Calculated properties

RhBi3 [No. 204]; r2SCAN+rVV10; ε′(633 nm) -2.4; imaginary dielectric function ε2(633 nm) 33
CaSc5In6 [No. 71]; r²SCAN; mean interband ε″ (800–2500 nm) 32